formula, symmetry, theory, result, measured
trigonal Sr9Ni2Pd19, No. 164, r2SCAN, ρ_calc 8.26 g/cm³; formation energy ΔE_cp relative to the most competing phases 34 meV per atom; cohesive energy (E_coh) 4.01 eV/atom; density of states at the Fermi energy 0.33 per eV per atom, -
rhombohedral ZnGaMoO4, No. 160, r2SCAN+U, ρ_calc 6.13 g/cm³; formation energy ΔE_cp relative to the most competing phases 26 meV per atom, -
SrTi2H6, P-1, r2SCAN, ρ_calc 3.28 g/cm³; formation energy ΔE_cp relative to the most competing phases 52 meV per atom; cohesive energy (E_coh) 3.33 eV/atom; density of states at the Fermi energy 0.19 per eV per atom, -
hexagonal YMn3Cu2, No. 191, r2SCAN, ρ_calc 6.35 g/cm³; formation energy ΔE_cp relative to the most competing phases 62 meV per atom; cohesive energy (E_coh) 3.69 eV/atom; density of states at the Fermi energy 0.65 per eV per atom, -
trigonal InVO4, No. 152, r2SCAN, ρ_calc 3.81 g/cm³; formation energy ΔE_cp relative to the most competing phases 143 meV per atom; cohesive energy (E_coh) 5.19 eV/atom, InVO4 (phase not stated): density 4.61 g/cm³ (crystalline phase)
rhombohedral CuMgMo2N3, No. 166, r2SCAN, ρ_calc 7.40 g/cm³; formation energy ΔE_cp relative to the most competing phases 186 meV per atom; cohesive energy (E_coh) 5.04 eV/atom; density of states at the Fermi energy 0.09 per eV per atom, -
orthorhombic Sr2Ga2Te5, No. 33, r2SCAN, ρ_calc 5.01 g/cm³; formation energy ΔE_cp relative to the most competing phases 35 meV per atom; cohesive energy (E_coh) 3.40 eV/atom, -
trigonal MgTiNb2, No. 164, r2SCAN, ρ_calc 5.70 g/cm³; formation energy ΔE_cp relative to the most competing phases 41 meV per atom; cohesive energy (E_coh) 4.77 eV/atom; density of states at the Fermi energy 1.08 per eV per atom, -
orthorhombic Ga5Ge3, No. 63, r2SCAN, ρ_calc 5.85 g/cm³; formation energy ΔE_cp relative to the most competing phases 150 meV per atom; cohesive energy (E_coh) 3.08 eV/atom; density of states at the Fermi energy 0.29 per eV per atom, -
monoclinic ScCr3As3, No. 12, r2SCAN+rVV10, ρ_calc 5.86 g/cm³; formation energy ΔE_cp relative to the most competing phases 61 meV per atom; cohesive energy (E_coh) 4.15 eV/atom; density of states at the Fermi energy 0.39 per eV per atom, -
Mg2WSe5, P1, r2SCAN+rVV10, ρ_calc 5.73 g/cm³; formation energy ΔE_cp relative to the most competing phases 57 meV per atom; cohesive energy (E_coh) 4.11 eV/atom, -
monoclinic BaAlSn3, No. 12, r2SCAN, ρ_calc 5.50 g/cm³; formation energy ΔE_cp relative to the most competing phases 35 meV per atom; cohesive energy (E_coh) 3.46 eV/atom; density of states at the Fermi energy 0.08 per eV per atom, -
rhombohedral Hf3P2S3, No. 166, r2SCAN+rVV10, ρ_calc 6.59 g/cm³; formation energy ΔE_cp relative to the most competing phases 271 meV per atom; cohesive energy (E_coh) 5.87 eV/atom, -
orthorhombic CsKAuBi, No. 40, r2SCAN+rVV10, ρ_calc 6.15 g/cm³; formation energy ΔE_cp relative to the most competing phases 25 meV per atom; cohesive energy (E_coh) 2.50 eV/atom, -
triclinic Ni(BF4)F2, No. 2, r2SCAN+U, ρ_calc 2.91 g/cm³; formation energy ΔE_cp relative to the most competing phases 105 meV per atom, -
ZnAl3O5, P-1, r2SCAN, ρ_calc 4.64 g/cm³; formation energy ΔE_cp relative to the most competing phases 96 meV per atom; cohesive energy (E_coh) 5.81 eV/atom; density of states at the Fermi energy 0.01 per eV per atom, -
half-Heusler TaIrGe, -, r2SCAN, ρ_calc 13.82 g/cm³; formation energy ΔE_cp relative to the most competing phases -194 meV per atom; cohesive energy (E_coh) 6.99 eV/atom, -
monoclinic YNiO2, No. 12, r2SCAN+U, ρ_calc 4.85 g/cm³; formation energy ΔE_cp relative to the most competing phases 298 meV per atom, -
orthorhombic La3InO6, No. 36, r2SCAN, ρ_calc 6.34 g/cm³; formation energy ΔE_cp relative to the most competing phases 29 meV per atom; cohesive energy (E_coh) 6.33 eV/atom, -
Ni6Pd9In, P4/mmm, r2SCAN, ρ_calc 10.81 g/cm³; formation energy ΔE_cp relative to the most competing phases 54 meV per atom; cohesive energy (E_coh) 4.29 eV/atom; density of states at the Fermi energy 1.08 per eV per atom, -
rhombohedral ZrNbC2, No. 166, r2SCAN, ρ_calc 7.16 g/cm³; formation energy ΔE_cp relative to the most competing phases -4 meV per atom; cohesive energy (E_coh) 7.68 eV/atom; density of states at the Fermi energy 0.31 per eV per atom, -
monoclinic LiPaUO6, No. 12, r2SCAN, ρ_calc 8.67 g/cm³; formation energy ΔE_cp relative to the most competing phases 31 meV per atom; cohesive energy (E_coh) 6.71 eV/atom, -
Cu3VO5, P-1, r2SCAN+U, ρ_calc 4.96 g/cm³; formation energy ΔE_cp relative to the most competing phases 41 meV per atom; density of states at the Fermi energy 0.19 per eV per atom, -
TlAu3Se2, P-3m1, r2SCAN+rVV10, ρ_calc 10.05 g/cm³; formation energy ΔE_cp relative to the most competing phases 101 meV per atom; cohesive energy (E_coh) 3.28 eV/atom, -